DFT results

With hybrid DFT (HSE06), we obtain for Cu5Ni(10-10) surface (space group P-3m1, #164) (slab thickness = 8.7 Å) (remark: doubtful) a work function φ of 4.26 eV.